Simulation summary

transition-state theory with Eckart tunneling on ωB97M-V//ωB97X-D3(BJ) run on bimolecular oxidative-addition reaction between CuI(g) and CH3CH2I(g) producing Cu(C2H5)I2(g) (remark: this method missed its lab check on rates; needs a change of spin, so may be far slower; may be far slower at low pressure; a path in another spin may be far faster; backside and radical paths weren't searched) finished: log10 of the reaction probability per collision (100 °C, triplet path, high-pressure limit) = -32.8, log10 of the reaction probability per collision (200 °C, triplet path, high-pressure limit) = -26.6, log10 of the reaction probability per collision (300 °C, triplet path, high-pressure limit) = -22.6, log10 of the reaction probability per collision (400 °C, triplet path, high-pressure limit) = -19.8